Cl5Rb2STa in I4mm, point defect Sb_S, 1 in 4 by DFT-LDA (remark: doubtful: it includes the strain energy of another functional's geometry) -> substitution energy 4.10 eV
Ga4SSe3 in Pmc2_1, point defect Br_Se (site 3 of 3), 1 in 12 by HSE06+D3(BJ) (remark: doubtful: it includes the strain energy of another functional's geometry) -> substitution energy 1.21 eV
Al5In in P4/mmm, point defect Si_Al (site 1 of 3), 1 in 20 by r2SCAN+SOC (remark: doubtful) -> substitution energy 0.46 eV
HfO6RaSnSr in F-43m, point defect Ba_Ra, 1 in 4 by r2SCAN meta-GGA -> substitution energy -0.55 eV
Ag2MgS4Ti in I-4, point defect P_S, 1 in 16 by DFT (PBEsol) -> substitution energy 2.31 eV
AsSb2Sc4Te in P2/m, point defect Ge_As, 1 in 4 by SevenNet-l3i5 (machine-learned potential) -> substitution energy 1.19 eV
TaS2 in R-3m, Mo substituting for Ta, 1 in 8 by r2SCAN+D3(BJ)-ATM+SOC (remark: doubtful: it includes the strain energy of another functional's geometry) -> substitution energy 1.50 eV
AlNb2Ru4Ti in R-3m, point defect Pb_Al, 1 in 4 by DFT (PBEsol) -> substitution energy 3.10 eV
Ni2Pt9Rh in P4/mmm, point defect Cu_Ni, 1 in 8 by SevenNet-0 (machine-learned potential) -> substitution energy -0.20 eV
gamma-Nb4N3 in I4/mmm, Li substituting for Nb (5-fold site), 1 in 20 by DFT (PBEsol) -> substitution energy 0.38 eV
FeNb2PtSn2 in Fdd2, point defect P_Sn, 1 in 8 by DFT (PBEsol) -> substitution energy 0.13 eV
BeCN2 in I-42d, point defect Sb_Be, 1 in 12 by r2SCAN+rVV10 -> substitution energy 5.83 eV
L12 AuCu3 in Pm-3m, point defect Co_Au, 1 in 8 by DFT (PBEsol) -> substitution energy 0.92 eV
BaO12Sr3Zr4 in Pm, point defect Nb_Zr (site 1 of 2), 1 in 8 by DFT (PBEsol) -> substitution energy 2.68 eV
MgRh6W in P4/mmm, point defect Ca_Mg, 1 in 4 by MACE-MPA-0 (machine-learned potential) -> substitution energy 0.95 eV
Cs2F6Mo in P-3m1, point defect Rb_Cs, 1 in 6 by r2SCAN+D3(BJ) (remark: doubtful: it includes the strain energy of another functional's geometry) -> substitution energy 0.04 eV
L10 IrV, point defect Zn_V, 1 in 16 by r2SCAN meta-GGA -> substitution energy 0.67 eV
AsP3 in R3m, Se substituting for As, 1 in 16 by DFT-LDA (remark: doubtful: it includes the strain energy of another functional's geometry) -> substitution energy 0.92 eV
CdHg2S6Zn3 in P3m1, point defect Ga_Zn (site 2 of 3), 1 in 9 by optB88-vdW (remark: doubtful: it includes the strain energy of another functional's geometry) -> substitution energy 0.94 eV
wurtzite-stannite Ag2HgSe4Sn, point defect Te_Ag, 1 in 8 by DFT-LDA (remark: doubtful: it includes the strain energy of another functional's geometry) -> substitution energy 1.45 eV
Ba3Ca in C2/m, point defect La_Ca, 1 in 8 by r2SCAN meta-GGA -> substitution energy 0.71 eV
stannite Cu2GeHgS4 in I-42m, point defect Zn_Cu, 1 in 8 by PBEsol+D3(BJ) (remark: doubtful: it includes the strain energy of another functional's geometry) -> substitution energy 0.09 eV
fluorite-type platinum dialuminide, vanadium atom occupying a platinum lattice site, 1 in 8 by r2SCAN meta-GGA -> substitution energy 4.63 eV
NiAs-type CuSn, point defect Ga_Sn, 1 in 16 by HSE06 hybrid DFT -> substitution energy 0.06 eV